- cassiterite (stannic oxide), Zn–Ta complex (Zn_Sn–Ta_Sn), charge +1, spin 1, about C1 symmetry, nucleus: Sn with 6 O at 2.03 to 2.07 Å, 4.7 Å from the atom with the most spin: DD-PBE0 on HSE06 geometries (remark: the isotropic part lacks core polarization) isotropic ¹¹⁹Sn hyperfine coupling constant A_iso 11.4 MHz, anisotropic ¹¹⁹Sn hyperfine coupling constant b (A∥ = a + 2b) 0.19 MHz
- monoclinic hafnium dioxide (P2_1/c), Sn–La complex (Sn_Hf–La_Hf), charge 0, spin 1/2, about C1 symmetry, nucleus: Sn with 6 O at 2.00 to 2.13 Å, part of the defect, 2.79 Å from the atom with the most spin: HSE06 hybrid DFT (remark: the isotropic part lacks core polarization) isotropic ¹¹⁹Sn hyperfine coupling constant A_iso 76.4 MHz, anisotropic ¹¹⁹Sn hyperfine coupling constant b (A∥ = a + 2b) 4.02 MHz